{"compound": "amorphous InGaZnO4", "system": "O atom (bonded to 2 In and 1 Ga; 2.29 Å from the defect) at interstitial H (charge +1; as a hydroxyl; nearest metals Zn at 2.2 Å, Zn at 2.4 Å, In at 2.5 Å, Ga at 2.7 Å and Ga at 2.8 Å)", "method": "DFT-r2SCAN", "remark": "not checked against measurements; a learned potential made the glass; without the cell's charged background, about 0.2 eV higher per unit of positive charge; with the core hole its sign may differ", "initial-state O 1s core-level binding energy shift relative to the O average in the defect-free film [eV]": -0.42, "initial-state O 1s core-level shift (CLS) from the same atom's binding energy in the pristine structure [eV]": -0.01}
{"compound": "SiO2/GaN (polar faces)", "system": "N atom (bonded to 4 Ga at 1.92 to 1.98 Å; 0.7 Å into the GaN from the interface at the N face (000-1) of GaN) in a stack", "method": "PBEsol ΔSCF on HSE06 geometries", "remark": "atoms' shifts narrowly missed their lab check; one small model of the interface", "N 1s CLS vs. mean BE inside GaN [eV]": -0.02, "initial-state (IS) term of the N 1s core-level shift (CLS) with the mean line inside the GaN set to zero [eV]": -0.20, "screening contribution to the N 1s binding energy shift relative to the average in the GaN interior [eV]": 0.18}